Computed values

* YSc₂AlN₄ (space group No. 10), -3% uniaxial strain along [010]: PET-OMAD-S (machine-learned potential) energy relative to the unstrained cell 11.58 meV/atom, uniaxial stress, positive in tension -11.65 GPa
* Sr2ZnWO6 (space group P21/c), +0.75% biaxial strain in the (001) plane: PET-OMat-S (machine-learned potential) energy relative to the unstrained cell 0.652 meV/atom, mean in-plane stress, positive in tension 1.067 GPa
* Sb₄S₃SeTe₂, nanosheet, -1.2% uniaxial strain in its plane, at right angles to a shortest lattice vector: GGA-PBEsol energy relative to the unstrained cell 0.794 meV/atom, uniaxial stress, positive in tension -0.745 N/m
* HfZr₃C₃N (space group No. 160), +1.6% biaxial strain in the (0001) plane: PET-OMAD-S (machine-learned potential) energy relative to the unstrained cell 8.470 meV/atom, mean in-plane stress, positive in tension 6.809 GPa
* Fe2Co2PtNi7 (space group Pmm2), +3% biaxial strain in the (001) plane: EAM (force field) energy relative to the unstrained cell 6.097 meV/atom, mean in-plane stress, positive in tension 2.304 GPa
* ScInO₃ (space group No. 155), +2% biaxial strain in the (0001) plane: r²SCAN (remark: doubtful) energy relative to the unstrained cell 9.895 meV/atom
* TiSiO₄ (space group No. 30), -3% biaxial strain in the (001) plane, other dimensions held: rigid-ion Morse (force field) (remark: doubtful: it relaxed to a cell whose proportions differ from the given one's by over 8%) energy relative to the unstrained cell 34.06 meV/atom, mean in-plane stress, positive in tension -19.77 GPa
* gamma′-Ni3Al (space group Pm-3m), +0.8% uniaxial strain along [001]: MEAM (force field) energy relative to the unstrained cell 0.353 meV/atom, uniaxial stress, positive in tension 1.245 GPa
* Ta3TiSi8 (space group C222), +2.4% uniaxial strain along [010]: MACE-MPA-0 (machine-learned potential) energy relative to the unstrained cell 9.041 meV/atom, uniaxial stress, positive in tension 8.186 GPa
* Ge3Sn3N8 (space group Pm), -2% uniaxial strain along [001]: GGA-PBE energy relative to the unstrained cell 1.982 meV/atom, uniaxial stress, positive in tension -1.859 GPa
* PbSnSTe (space group Pmm2), +0.5% biaxial strain in the (001) plane: GGA-PBE energy relative to the unstrained cell 0.391 meV/atom, mean in-plane stress, positive in tension 0.375 GPa
* MgPbO₂, nanosheet, +3% biaxial strain in its plane: PET-OMAD-S (machine-learned potential) energy relative to the unstrained cell 18.63 meV/atom, mean in-plane stress, positive in tension 2.376 N/m
* LiFeO₂ (space group No. 186), +0.75% biaxial strain in the (0001) plane: rigid-ion Morse (force field) (remark: not the ground state) energy relative to the unstrained cell 1.291 meV/atom, mean in-plane stress, positive in tension 3.179 GPa
* FeSb (space group No. 63), -1.6% biaxial strain in the (001) plane: SevenNet-l3i5 (machine-learned potential) energy relative to the unstrained cell 3.616 meV/atom, mean in-plane stress, positive in tension -2.072 GPa
* Ge₂Sb₂Se₂Te₃ (space group No. 8), -1.5% biaxial strain in the (100) plane: r²SCAN energy relative to the unstrained cell 3.006 meV/atom, mean in-plane stress, positive in tension -1.138 GPa
* 2H-CuScO₂, -3% biaxial strain in the (0001) plane, other dimensions held: PET-OMat-S (machine-learned potential) energy relative to the unstrained cell 21.10 meV/atom, mean in-plane stress, positive in tension -9.210 GPa
* ordered Sn₀.₂₅Si₀.₂₅Ge₀.₅ (space group No. 8), -2% biaxial strain in the (100) plane: PET-OMAD-S (machine-learned potential) energy relative to the unstrained cell 7.360 meV/atom, mean in-plane stress, positive in tension -2.409 GPa
* ferroelectric LiTaO3 (space group R3c), +3.6% biaxial strain in the (0001) plane: PET-OMat-S (machine-learned potential) energy relative to the unstrained cell 16.87 meV/atom, mean in-plane stress, positive in tension 6.522 GPa
* In₅GaSe₆, nanosheet, +4.8% biaxial strain in its plane: GGA-PBE energy relative to the unstrained cell 28.55 meV/atom, mean in-plane stress, positive in tension 2.609 N/m
* 2H-SiC (space group No. 186), +1% biaxial strain in the (11-20) plane: MEAM (force field) energy relative to the unstrained cell 3.311 meV/atom, mean in-plane stress, positive in tension 5.059 GPa
* cuprite Cu₂O, +3% uniaxial strain along [110]: GGA-PBE energy relative to the unstrained cell 0.765 meV/atom, uniaxial stress, positive in tension 0.566 GPa
* Co₂Cu (space group No. 164), -1% biaxial strain in the (0001) plane: MEAM (force field) energy relative to the unstrained cell 2.352 meV/atom, mean in-plane stress, positive in tension -3.398 GPa
* ordered Si₂.₇₅Ge₀.₂₅N₄ (space group No. 1), +1% uniaxial strain along [001]: GGA-PBEsol energy relative to the unstrained cell 1.044 meV/atom, uniaxial stress, positive in tension 3.216 GPa
* Mg₂GeSiN₄ (space group No. 7), +2% uniaxial strain along [100], other dimensions held: PET-OMAD-S (machine-learned potential) energy relative to the unstrained cell 3.992 meV/atom, uniaxial stress, positive in tension 5.672 GPa